First-principles data

r2SCAN+rVV10 gives Cs$_3$Hg$_4$ (Immm) a shear modulus μ of 4 GPa and a modulus of elasticity of 11 GPa.
GGA-PBEsol gives Heusler MgNi$_2$In a shear modulus μ of 44 GPa and a modulus of elasticity of 118 GPa.